Simulation summary

Calculations on the (11-20) Mo4NbTa2Ti surface (space group R-3m) (11.3 Å film) with HSE12 yield a near-Fermi-level density of states (DOS, window half-width ≈ 0.2 eV) of 0.597 states/eV per atom. Calculations on the (100) Ni3Sb surface (space group I4/mmm) (9.2 Å film) with DFT-LDA yield a near-Fermi-level density of states (DOS, window half-width ≈ 0.2 eV) of 1.227 states/eV per atom.